DFT results

WC gives Fe6AlGe (P-6m2) (spins alternating (0001) planes) a near-Fermi-level density of states (DOS, window half-width ≈ 0.2 eV) of 1.317 states/eV per atom and a maximum atom-resolved spin moment of 1.498 μB.
GGA-PBEsol gives Zr5S4 (I4/m) (at 5 GPa) a near-Fermi-level density of states (DOS, window half-width ≈ 0.2 eV) of 0.710 states/eV per atom.
DFT-LDA predicts that Hf2O3 (C2/m) (+1.5% uniaxial strain along [010]) has a near-Fermi-level density of states (DOS, window half-width ≈ 0.2 eV) of 0.366 states/eV per atom.
MS1 predicts that Hf3Ta3Si4 (Amm2) has a near-Fermi-level density of states (DOS, window half-width ≈ 0.2 eV) of 0.297 states/eV per atom.